Computed values

Within GGA-PBEsol, Y4AsSe3 in P63/mmc is found to have a net magnetization of 0.00 μB per atom.
Within r²SCAN, Dy6UO12 in P21/c (remark: 4f moments left out) is found to have a net magnetization of 0.00 μB per atom.
yttrium tin telluride (Y$_5$Sn$_2$Te$_5$) in I4/mmm, no. 139 was studied in r²SCAN, where its net magnetization equals 0.00 μB per atom.
Within GGA-PBEsol, Hf$_3$CN in R3m, no. 160 is found to have a net magnetization of 0.00 μB per atom.